Computed values

Calculations on the loss of one H atom from adsorbed CH3CHCH to the Co(0001) surface, leaving CH3CCH* and H* with rev-vdW-DF2 yield a C–H distance in the transition state, breaking bond of 1.25 Å, a magnitude of the imaginary frequency at the transition state in the rigid-slab approximation of 57 cm⁻¹, a transition-state net Bader charge of the adsorbate of -0.62 e and a ZPE correction to E_a,fwd of -0.08 eV.
With transition-state theory on r2SCAN+rVV10 (no better than guessing on published processes), we obtain for the initial uptake of bis(ethylcyclopentadienyl)ruthenium after the inhibitor 1,2-ethanedithiol (100 Pa; a layer with a one-molecule gap in each cell wherever it stays) on pristine Ru(0001) against a methylated amorphous SiO2 model of SiOCH bearing 2.8 Si-CH3 and 1.4 OH groups per nm² (p_precursor = 10 Pa) (remark: this method missed its lab check on sticking probabilities; first steps on ideal surfaces, not a film's selectivity; one patch of a glass that a learned potential made; the limits are for a further step that takes 1 s or no time; the slab may have a lower form; this approach missed its lab check on selectivity; uptake on Ru(0001) may be too high; uptake on SiOCH may be too high) a log10 uptake-rate ratio, Ru(0001) over SiOCH, at 150 °C (lower bound) of 18.8 and an upper bound for the uptake rate on Ru(0001) relative to that on SiOCH, as log10, at 150 °C of 22.8.
With transition-state theory on r2SCAN+rVV10, we obtain for the reaction CHO2* + H2O → HCOOH + OH* at a full inhibitor layer of HCOOH (bound by HCOOH + OH* → CHO2* + H2O; 4.1 per nm²) on a-SiO2 with an OH site density of 4.1 sites/nm² (1.45 nm² supercell, gas pressure 10 Pa) (remark: this method missed its lab check on layers' densities and losses; one patch of a glass that a learned potential made; the loss may only thin the layer; the reference surface relaxed to a lower form; the slab has a lower form) a log10 of the net rate per site in s⁻¹ at 150 °C, ignoring competing reactions of 2.9, a log10 of the net rate per site in s⁻¹ at 250 °C, ignoring competing reactions of 2.4, a log10 of the net rate per site in s⁻¹ at 350 °C, ignoring competing reactions of 2.0 and a log10 of the net rate per site in s⁻¹ at 450 °C, ignoring competing reactions of 1.7.
With RPBE, we obtain for diffusion of the Si vacancy along the (103)[010] symmetric tilt grain boundary in C11b WSi2 (remark: not checked against measurements) a ΔE_m ([010]) of 1.08 eV, a ΔE_m ([-301]) of 1.51 eV, an excess migration barrier over bulk for the easiest direction of 0.46 eV and a migration barrier in the easiest direction minus the bulk's, plus the segregation energy of -0.98 eV.
Calculations on the reaction Rh(cyclo[CCHCHCHCH])* → Rh* + cyclo[CCHCHCHCH]* on Si-terminated MnP-type RhSi(011) (axes b < a < c) with harmonic transition-state theory on r2SCAN+rVV10//rev-vdW-DF2 (remark: the same calculation in rev-vdW-DF2 missed its lab check on barriers; the saddle has no imaginary mode on a rigid slab) yield a log10(k_1/s⁻¹), forward step, T = 200 °C of -5.1, a log10(k_1/s⁻¹), forward step, T = 300 °C of -1.9, a log10(k_1/s⁻¹), forward step, T = 400 °C of 0.4 and a base-10 logarithm of the per-site reverse rate constant in s⁻¹ at 300 °C and unit coverages of 8.7.
Calculations on the reaction Hf(PMe3)* + 4 F* → Hf vacancy + HfF4(PMe3)(g) at a top Hf atom (originally bonded to already come out onto the surface, 6.3 Å from its site, and has 6 F) on fluorinated monoclinic HfO2(-111), with 18.3 F per nm² (in a rebuilt form of the surface, 1.31 nm² cell) with RPBE//r2SCAN+rVV10 (remark: not checked against measurements; a state may be metastable; the surface has many rebuilt forms, and lower ones may exist; the surface is metastable, as it has a lower form) yield an energy to desorb the etch product of 0.81 eV.
With rev-vdW-DF2, we obtain for the reaction CH3CH2CH2CH2* → CH3CH2CH2CH* + H* on Ni/Si-terminated NiSi(111) (remark: this method missed its lab check; the barrier may be too low, as DFT didn't follow the whole path) an intrinsic activation energy of the surface step, from the adsorbed reactant of 1.37 eV.
Calculations on gaseous InMe(OSiH3) (name: methyl(siloxo)indium) with CCSD(T)//ωB97X-D3(BJ) (remark: not checked against measurements) yield a VIE of 7.82 eV, an adiabatic IP of 6.76 eV, an E(neutral) − E(anion) with both at the neutral equilibrium geometry of 1.68 eV, an adiabatic electron affinity (AEA) of 2.09 eV and a vertical detachment energy (VDE) of the anion of 2.41 eV.
Calculations on oxygen vacancy with incorporated fluorine near the interface between amorphous HfO2 and the amorphous In3GaZn2O8 beneath it (within non-crystalline In3GaZn2O8, 6.4 Å from interface no. 1) with HSE06 hybrid DFT (remark: one site in one model; a lower structure may be missing; not checked against measurements) yield an energy change on passivation, atoms exchanged with F2 molecules, Fermi level at midgap of amorphous In3GaZn2O8 (negative if exothermic) of -2.40 eV and a ΔE_pass for HF → passivated defect + 1/2 H2, E_F at midgap of a-In3GaZn2O8 (negative = exothermic) of 0.51 eV.
Calculations on the gas-phase reaction Rh(Me-amd)3 + NH3 → Rh(NH2)(Me-amd)2 + HMe-amd (Me-amd: N,N'-dimethylacetamidinato) with ωB97M(2)//PBE0-D3(BJ) (remark: not checked against measurements; the saddle lies below the separated products; the reactants first form a complex; the barrier from the reactants' complex may be much higher) yield an enthalpy of activation at 298 K (one step, relative to separated reactants) of -28.3 kJ mol⁻¹.
With r2SCAN+rVV10//rev-vdW-DF2, we obtain for the reaction CH3CH2C* → CH3CHC* + H* on Si-terminated PtSi(011) (axes b < a < c) (remark: not checked against measurements; the surface itself rearranges) a reaction energy relative to isolated adsorbed species, without coadsorbate interactions of -0.31 eV.
Calculations on a free-standing fluorite-type CeO2 (Fm-3m) nanosheet with (110) faces and 5 cation layers (unpassivated) with r2SCAN+rVV10 (remark: the same calculation in HSE06 missed its lab check; the k-mesh can miss a band edge) yield an ionization energy (IE) from the bulk VBM to the mean vacuum level of the two faces of 5.48 eV.
Calculations on the reaction GeCl2(g) + H* → GeHCl2* (insertion in a surface bond) at a surface Ge atom next to Ge on Si(001)-2×1 with H termination (calculated in a cell of 2.36 square nanometers) with rev-vdW-DF2//r2SCAN+rVV10 (remark: not checked against measurements) yield an E_act (adsorbed reactants → TS) of 1.15 eV, a transition-state energy relative to the separated reactants of 0.53 eV, a reverse activation energy of 1.41 eV and an overall barrier E_b (biggest climb from any state to a downstream state in the energy diagram) of 1.15 eV.
With r2SCAN+rVV10, we obtain for single Sn atom on freestanding monolayer 1H-WSe2 with one W and its six coordinating Se atoms removed (at its adsorption site) (remark: this method missed its lab check) a d_⊥ from the sheet mid-plane of 0.00 Å.
Calculations on an O atom (bonded to 2 Ga and 1 Zn; 3.17 Å from the defect) at interstitial H (charge -1; as a hydroxyl; nearest metals Zn at 2.4 Å, Ga at 2.5 Å, Ga at 2.7 Å, Zn at 2.9 Å and Zn at 2.9 Å) in InGaZnO4 with an amorphous structure with HSE06 on r2SCAN geometries (remark: such values missed their lab check; a learned potential made the glass; it may ionize in a larger cell; metals trap two of the electrons, and in HSE06 such forms are almost never as stable as charge +1) yield a NQCC C_Q for ¹⁷O of -4.30 MHz.
With r2SCAN on HSE06 geometries, we obtain for the point defect Fe_Si in 4H-SiC (4H phase, S = 5/2 center at the Si h site, net charge -1 e, local symmetry close to C_3v) a total spin-up minus spin-down population of the C atoms of 0.91 electrons, a total spin-up minus spin-down population of the Fe atoms of 3.77 electrons and a total spin-up minus spin-down population of the Si atoms of 0.31 electrons.
Calculations on SiI3CH3 adsorbed on Si-terminated C49-TiSi2(021) (axes a < c < b) with rev-vdW-DF2 yield a minimum adsorbate–surface I–Ti distance of 3.06 Å, a minimum adsorbate–surface I–Si distance of 3.07 Å, an internal C-H bond length of the adsorbate of 1.10 Å, an internal C-Si bond length of the adsorbate of 1.87 Å and a d_max(Si-I) within the adsorbate of 2.58 Å.
Calculations on the reaction WF6 → WF5* + F* at a full inhibitor layer of aniline (bound by aniline + OH* → C6H6N* + H2O; 4.5 per nm²) on a-Al2O3 with an OH site density of 7.2 sites/nm² (cell footprint 1.11 nm²) with r2SCAN+rVV10 (remark: not checked against measurements; one patch of a glass that a learned potential made; the slab has a lower form) yield a ΔE_r for forming the adsorbed products from the non-interacting reactants of 1.81 eV.
With HSE06-D3(BJ)//r2SCAN+rVV10, we obtain for the reaction PH3 → PH2* + H* on Ge(100)-(2×1) with two H per dimer, one on each dimer atom (cell footprint 1.28 nm²) (remark: not checked against measurements) a ΔE_r for forming the adsorbed products from the non-interacting reactants of -0.27 eV.
Calculations on the point defect V_Al in cubic OsAl (Pm-3m) with LAK + defect scattering theory (remark: not checked against measurements; spin-orbit coupling would change it) yield a residual resistivity increase per at.% of defects, dilute limit of 6.98 μΩ cm per at.%.
With r2SCAN+rVV10, we obtain for a free-standing (110) film of 6 cation layers cut from tetragonal (P42/nmc) ZrO2 (indexed on a 3.6 × 3.6 × 5.2 Å cell, with 1 H2O taken up on each face per 26 Å² cell) (remark: not checked against measurements; it may have no barrier to the lower form; only metastable) an abs. IP polar displacement, cations vs. anions, film center of 0.022 Å and a mid-film cation–anion polar displacement (out-of-plane magnitude) of 0.004 Å.
Calculations on the reaction Si-C + NH3 → Si-NH2 + H-C of one molecule with one Si-C bond in amorphous silicon oxycarbide with 9% C and no H (modelled as Si42C10O64) (at one 1.89 Å bond picked as typical, with the attacked Si bonded to 3 O and 1 C, and the leaving C to 4 Si at angles of 107°, 114° and 117° to the bond) with r2SCAN+rVV10 (remark: the glass is a bond-switching model) yield a ZPE of the transition state minus that of the free gas and the empty glass of 0.08 eV and a ΔE_ZPE for the reaction (starting from the free gas and the empty glass) of 0.13 eV.
With RPBE//rev-vdW-DF2, we obtain for splitting of chemisorbed MoO2Cl2 into adsorbed MoOCl2 and an oxygen adatom on Si-terminated MoSi2(112) with the tetragonal structure (remark: this method puts whole depositions too far uphill) a reaction energy relative to isolated adsorbed species, without coadsorbate interactions of -0.33 eV.
Calculations on the reaction 1/2 H2(g) → H(surface) on initially unpassivated, dimerized silicon (100) in the buckled p(2×2) structure, after adsorbing 13.5 hydrogen atoms per nm² (simulation cell with a 1.18 nm² cross-section parallel to the surface) with HSE06//r2SCAN+rVV10 (remark: r2SCAN+rVV10 missed its lab check on metals; a rebuilt layer, which a real surface needn't reach) yield a mean energy of reaction for building up this coverage from zero of -0.55 eV and an average reaction energy from 10.2 per nm² to this coverage of 0.05 eV.
Calculations on the gas-phase dissociative electron attachment e⁻ + AcOtBu → (CH3)3COC(O)CH2⁻ + H (parent molecule: tert-butyl acetate) with PBE0-D3(BJ)//ωB97X-D3(BJ) (remark: not checked against measurements) yield a 0 K thermochemical limit for the reaction of 2.48 eV.
With HSE06 on r2SCAN geometries, we obtain for an O atom (bonded to 2 In and 1 Zn; 3.24 Å from the defect) at interstitial H (charge -1; as H on metal; nearest metals Zn at 1.6 Å, Zn at 2.0 Å, Ga at 2.5 Å, In at 3.2 Å and In at 3.2 Å) in a-InGaZnO (In:Ga:Zn = 4:2:3) (remark: such values missed their lab check; a learned potential made the glass; usually not the lowest form at this charge) a NQCC C_Q for ¹⁷O of 5.97 MHz.
Calculations on the aqueous cleavage of the In-O bond of In(OH)2(H2O)-OSi(OH)3 (a cluster model of a silicate of In) by acid hydrolysis with H3O⁺ (3 additional explicit water molecules, 1 M etchant, hydrolysis) with ωB97M-V/C-PCM//B3LYP-D4 (remark: this method missed its lab check; the change with temperature is unreliable; the metal has fewer neighbors than in many solids, so may react far more easily than its film; the metal may hold too few waters; ωB97M-V's barriers on metals are below measured ones; forms with a further bridge, which can be much lower, were left out) yield a log10 of the Eyring rate constant per bond (s⁻¹) at 80 °C and 1 M etchant of 5.3 and a log10 of the Eyring rate constant per bond (s⁻¹) at 160 °C and 1 M etchant of 6.5.
With HSE06 hybrid DFT, we obtain for near-interface trivalent silicon (two Si back bonds, one O back bond), Hf0.5Zr0.5O2/SiO2 bilayer on Si(001) (0.5 Å deep in Si, interface 4, bottom Si(001)/SiO2 interface) (remark: one site in one model) a total spin moment in charge state 0 of 1 μ_B, a shortest interatomic distance from the Si atom to a bonded neighbour, O, charge state 0 of 1.639 Å, an IAO partial charge on Si (charge state 0) of 0.53 e and a Hirshfeld spin population of the most spin-polarized atom, Si, charge state 0 of 0.59 μ_B.
Calculations on the reaction La(acac)* + Cl* + Hacac(g) → La(acac)2* + HCl(g) at a top La atom (originally bonded to 8 Cl) on LaCl3 (10-10) (simulation cell with a 1.96 nm² cross-section parallel to the surface) with ωB97M-V//r2SCAN+rVV10 (remark: not checked against measurements) yield an energy change on ligand uptake of -0.35 eV.
With RPBE + Boltzmann transport, we obtain for tetragonal CaNi2P2 (I4/mmm) (remark: the same calculation in r2SCAN missed its lab check) an a-axis phonon-limited resistivity at 673 K of 47.6 uOhm cm, a phonon-limited electrical resistivity along c at 673 K of 25.4 uOhm cm and a direction-averaged phonon-limited resistivity at 673 K of 36.9 uOhm cm.
Calculations on the reaction Cu(Cp)* → Cu(cyclo[CCHCHCHCH])* + H* on Al-terminated θ-CuAl2(001) with r2SCAN+rVV10//rev-vdW-DF2 (remark: the same calculation in rev-vdW-DF2 missed its lab check) yield an intrinsic activation energy of the surface step, from the adsorbed reactant of 1.40 eV.
With RPBE, we obtain for Al substituting for Ru at the RuAl(110)/Ti-terminated TiN(111) coincidence interface (one antisite in an interface area of 1.64 nm², surface-cell ratio 13:21, relative rotation 11.3°, mismatch accommodated in TiN (1.7%, -1.2%)) (remark: the same calculation in r2SCAN missed its lab check; an idealized interface, with no sites tried inside the TiN; the conductor would break within itself first) a Rice–Wang strengthening energy per antisite atom on the TiN fracture surface (positive if strengthening, negative if embrittling) of 0.64 eV.